- cubic SnAu4Sc (F-43m), in the ScCu4Sn lattice: r²SCAN electronic DOS in a window of about ±0.2 eV centered on the Fermi energy 0.603 states/eV per atom